[HSE06] YPd2Ga (Fm-3m): density of states within about 0.2 eV of the Fermi level = 0.413 states/eV per atom, mean Fermi velocity = 8.262 10⁵ m/s, elastic constant C11 = 140.3 GPa, elastic constant C12 = 99.11 GPa, elastic constant C44 = -24.78 GPa
[PBEsol] Cu4PdSb (F-43m, cubic): density of states within about 0.2 eV of the Fermi level = 0.395 states/eV per atom, shear modulus (Hill average) = 33.86 GPa, Young's modulus (Hill average) = 94.20 GPa, elastic constant C11 = 181.3 GPa, elastic constant C12 = 125.7 GPa, elastic constant C44 = 38.64 GPa
[PBEsol] HfPtRuSc (F-43m, cubic), same cell size and shape as ScHfRuCo: density of states within about 0.2 eV of the Fermi level = 0.683 states/eV per atom, mean Fermi velocity = 4.771 10⁵ m/s, Drude plasma energy (mean over directions) = 5.564 eV, resistivity times mean free path, ρλ (mean over directions) = 9.225 10⁻¹⁶ Ω m²
[r²SCAN] Al2PtRhTi2 (P-6m2, hexagonal): density of states within about 0.2 eV of the Fermi level = 0.572 states/eV per atom, shear modulus (Hill average) = 42.64 GPa, Young's modulus (Hill average) = 118.1 GPa, elastic constant C11 = 298.7 GPa, elastic constant C12 = 146.3 GPa, elastic constant C13 = 108.4 GPa
[WC] MgSc3Pt2 (P4/mmm): density of states within about 0.2 eV of the Fermi level = 0.754 states/eV per atom
[r²SCAN] CNbZr2 (Cmcm, orthorhombic), (010) biaxial strain, ε∥ = +3%, ε⊥ = 0: density of states within about 0.2 eV of the Fermi level = 0.885 states/eV per atom, energy relative to the unstrained cell = 30.75 meV/atom, mean in-plane stress, positive in tension = 9.148 GPa
[PBEsol] La2SiZn (Amm2, orthorhombic), same cell size and shape as La2AlSi: density of states within about 0.2 eV of the Fermi level = 0.899 states/eV per atom, mean Fermi velocity = 2.312 10⁵ m/s, Drude plasma energy (mean over directions) = 2.265 eV, resistivity times mean free path, ρλ (mean over directions) = 31.69 10⁻¹⁶ Ω m²
[LDA] AsGa3N4 (R3m, rhombohedral): density of states within about 0.2 eV of the Fermi level = 0.476 states/eV per atom
[PBEsol+SOC] MgLaAg2Al (I-4m2): density of states within about 0.2 eV of the Fermi level = 0.794 states/eV per atom
[optB86b-vdW] AlAuTi (P-62m, hexagonal): density of states within about 0.2 eV of the Fermi level = 0.983 states/eV per atom
[PBEsol+SOC] NbMo2Cu (P4/mmm): density of states within about 0.2 eV of the Fermi level = 0.724 states/eV per atom
[PBEsol+U] GdCuMnGe2 (I-4m2): density of states within about 0.2 eV of the Fermi level = 0.512 states/eV per atom, spin polarisation near the Fermi level = -28.41 %, largest spin moment on one atom = 6.958 μB